Computed values

ωB97X-D3(BJ) run on gaseous YCp2(SiH3), name: bis(cyclopentadienyl)(silyl)yttrium finished: min. Y-C distance (centre to ligand) = 2.596 Å, longest centre–ligand distance r_max(Y–C) = 2.608 Å, distance between Y and Si = 2.865 Å, angle subtended at Y by the centres of the cyclopentadienyl rings = 138 deg, lowest value of ∠Cp_cent–Y–Si = 108 deg, maximum Cp–Y–Si angle = 114 deg